## MgCdSn2P2As2 [P1, no. 1]
r2SCAN meta-GGA results
volume: 26.6 Å³/atom

## tantalum tetratelluride (TaTe4) [P4/mcc, no. 124], +0.8% [001] uniaxial strain
optB88-vdW results
remark: without LO-TO splitting
ω_max(Γ): 170 1/cm